Calculated properties

InGaAl10N10As2 (space group P1) (+3% uniaxial strain along [100]) was studied in MACE-MPA-0 (machine-learned potential), where its energy relative to the unstrained cell equals 5.860 meV/atom and its uniaxial stress, positive in tension equals 4.966 GPa. Within DFT (LDA), Ag2ZrCl6 (space group R-3) (remark: without LO-TO splitting) is found to have a highest zone-center phonon frequency of 334 cm⁻¹. CaIn2Sb (space group P4/mmm) (external pressure of 1.5 GPa) was studied in AM05, where its density of states within about 0.2 eV of the Fermi level equals 0.435 states/eV per atom and its mean Fermi velocity equals 7.686 10⁵ m/s. Mg2GaAl3O8 (space group R3m) (+1.2% biaxial strain in the (10-10) plane) was studied in DD-RSH-CAM, where its computed band gap equals 7.22 eV. Ba2Pt4GeSb3 (space group P-4m2) (+0.8% (110) biaxial strain) was studied in DFT (r2SCAN), where its lattice constant a equals 4.708 Å, its lattice constant c equals 10.65 Å, its density equals 10.50 g/cm³, its mean distance to the nearest neighbour equals 2.852 Å, its shortest distance from Pt to its first shell of neighbours equals 2.650 Å and its longest distance from Pt to its first shell of neighbours equals 2.766 Å. Within HSEsol, MnCo2Sn (space group Fm-3m) (+0.5% biaxial strain in the (111) plane) is found to have a net magnetic moment of 1.51 μB per atom. As measured, unstrained MnCo2Sn (Fm-3m) has a saturation moment per atom of 1.27 μB. Mn3Ag11 (space group C2/m) was studied in SevenNet-l3i5 (machine-learned potential) (remark: without LO-TO splitting), where its highest zone-center phonon frequency equals 163 cm⁻¹. Mn2Zr2CSi2 (space group I4/mmm) was studied in DFT (LDA), where its formation energy equals -0.73 eV per atom.